DFT results

[PBEsol on r²SCAN geometries] Ag (silver) in Fm-3m, nickel on a silver site at a coherent twin boundary (CTB) on (111) (remark: not checked against measurements): segregation energy at the site closest to the fault plane (negative = bound) = 0.026 eV, minimum segregation energy among sites near the fault, negative if attractive = 0.014 eV
[PBEsol on r²SCAN geometries] RuAl in Pm-3m, Ge on Ru's site at the antiphase boundary on (112), with a shift of 1/2[11-1], after sliding sideways from the ideal structure (remark: not checked against measurements; may be too low, as whole planes slid): segregation energy at the site closest to the fault plane (negative = bound) = -0.855 eV
[RPBE on rescaled r²SCAN geometries (VASP)] Au (gold) in Fm-3m, Pb_Au at the ISF on the (111) plane (remark: not checked against measurements): segregation energy at the site closest to the fault plane (negative = bound) = -0.087 eV
[PBEsol on r²SCAN geometries] GaN (gallium nitride) in P63mc, Ga-site Ge at an IDB* on the (10-10) plane, charge +1 (remark: not checked against measurements): segregation energy at the site closest to the fault plane (negative = bound) = 0.031 eV, minimum segregation energy among sites near the fault, negative if attractive = -0.100 eV
[PBEsol on r²SCAN geometries] Pt (platinum) in Fm-3m, Ca_Pt at the ISF on the (111) plane (remark: not checked against measurements): segregation energy at the site closest to the fault plane (negative = bound) = -0.205 eV
[PBEsol on rescaled r²SCAN geometries (VASP)] AlP (aluminum phosphide) in F-43m, N_P at the ISF on the (111) plane, charge 0 (remark: not checked against measurements): segregation energy at the site closest to the fault plane (negative = bound) = -0.007 eV, minimum segregation energy among sites near the fault, negative if attractive = -0.020 eV
[RPBE on r²SCAN geometries] W (tungsten) in Im-3m, substitutional Sb on the W site at the maximum of the generalized stacking fault energy (GSFE) curve for 1/2[1-11] slip on the (110) plane (remark: not checked against measurements): segregation energy at the site closest to the fault plane (negative = bound) = -1.084 eV
[r²SCAN (VASP)] Ru in Fm-3m, Mg on Ru's site at the intrinsic stacking fault on (111) (remark: not checked against measurements; the reference site may not be converged): segregation energy at the site closest to the fault plane (negative = bound) = 0.405 eV, minimum segregation energy among sites near the fault, negative if attractive = -0.113 eV